Simulation summary

ωB97X-D3(BJ) predicts that gaseous C2HF3 (name: trifluoroethylene) has a vibrational zero-point energy of 0.809 eV, a lowest harmonic vibrational frequency of 236 cm^-1 and a highest harmonic frequency of 3274 cm^-1. r²SCAN+rVV10 with HSE06 band edges predicts that chromium replacing arsenic (Cr_As) in alpha-arsenic(III) telluride (C2/m) (on the 4i site with 6 Te neighbours at a mean 2.87 Å, with the pure elements as reservoirs) (remark: not checked against measurements) has a defect formation energy at mid-gap of -1.20 eV and a stable charge state q at midgap EF of 0.00 e. B2GP-PLYP-D3(BJ)//ωB97X-D3(BJ) gives the gas-phase ion-pair formation e⁻ + SnH3(OSiMe3) → SnH3⁻ + OSiMe3⁺ (rearranged) + e⁻ (remark: not checked against measurements) a thermodynamic threshold energy at 0 K of 8.24 eV. ωB97X-D3(BJ) predicts that gaseous Ge(O)H⁺ (singlet, rearranged, cation of: hydridooxogermanium) has an internuclear separation R(Ge–O) of 1.664 Å, an internuclear separation R(Ge–H) of 2.629 Å and an angle H-Ge-O of 0 deg. rev-vdW-DF2//r²SCAN+rVV10 gives NEt3 adsorbed on amorphous SiO2 with 4.1 Si-CH3 per nm² (coverage 0.69 per nm², intact) (remark: not checked against measurements; one small patch, and a learned potential made the glass) an E_ads (negative for stable adsorption) of -0.57 eV. RPBE + harmonic transition-state theory on rescaled r²SCAN geometries and vibrations gives fluorine diffusing interstitially in ruthenium aluminide (RuAl) (Pm-3m) (under 1 bar each of HF and H2, as if the solution stayed dilute and no compound formed) (remark: not checked against measurements; rough, as the barrier is comparable to kT) a log₁₀ of the permeability Φ (atoms m⁻¹ s⁻¹) at 100 °C of -37.8, a log₁₀ of the permeability Φ (atoms m⁻¹ s⁻¹) at 400 °C of -13.1 and a log₁₀ of the permeability Φ (atoms m⁻¹ s⁻¹) at 800 °C of -1.5. r²SCAN-D4/SMD//B3LYP-D4 predicts that the reaction SiF3(CH3) + S(O)2(OH)(OOH) → SiF3(OCH3) + H2SO4 in aqueous solution (undissociated molecules at 1 mol/L in pure water, no explicit solvent) (remark: checked against only a few measurements) has a Gibbs free energy of reaction at 25 °C of -318.2 kJ mol⁻¹. RPBE ΔSCF on r²SCAN+rVV10 geometries predicts that an S atom (bonded to 3 O and C) of intact adsorbed MeSO3H on bare TiN(100) (coverage 0.86 per nm²) (remark: not checked against measurements; at best metastable, as a reacted form is lower) has a core-level S 2p3/2 binding-energy shift (relative to S bonded to 3 O and C in gaseous MeSO3H, after adding the adsorbate-free surface's work function) of -2.46 eV.